Task: estimate the r2SCAN result for La2IrCu (Amm2).
Answer: (ρλ)_max (worst transport axis) 17.3 ×10⁻¹⁶ Ω m²

Q: What does r2SCAN give for BaRh$_{3}$ (R$\bar{3}$m)?
A: The (ρλ)_max (worst transport axis) is 32.3 ×10⁻¹⁶ Ω m².

Task: estimate the r2SCAN result for tetragonal Al8 Fe4 Ho1 (#139).
Answer: (ρλ)_max (worst transport axis) 26.3 ×10⁻¹⁶ Ω m² and transport spin polarization P$_{t}$ 17 %

Task: estimate the r2SCAN result for Y$_{3}$PdZn$_{3}$Ge$_{2}$ (P$\bar{6}$2m).
Answer: (ρλ)_max (worst transport axis) 37.0 ×10⁻¹⁶ Ω m²

Task: estimate the r2SCAN result for YSc2MgO (P4/mmm).
Answer: (ρλ)_max (worst transport axis) 20.4 ×10⁻¹⁶ Ω m²

Q: What does r2SCAN give for Cu3Te2 (P4mm)?
A: The (ρλ)_max (worst transport axis) is 29.7 ×10⁻¹⁶ Ω m².

Task: estimate the r2SCAN result for YIrSbO (P4/nmm).
Answer: (ρλ)_max (worst transport axis) 218 ×10⁻¹⁶ Ω m²

Task: estimate the r2SCAN result for Mg$_{14}$ZrZn (P$\bar{6}$m2).
Answer: (ρλ)_max (worst transport axis) 27.1 ×10⁻¹⁶ Ω m²